DFT results

Crystal & Space group & System & Functional & Result \\
\hline
AgPb3SiSe4Br3 & P63 & arsenic replacing selenium & r2SCAN, against HSE06's band edges & acceptor ionization energy ΔE_A from the valence band edge 1.01 eV; depth of the defect's deepest level from the nearer band edge 1.01 eV; classical energy barrier to non-radiative capture at the defect 0.91 eV \\
NaMgSF & Pnma & - & DFT-r2SCAN & bulk elastic modulus 42 GPa \\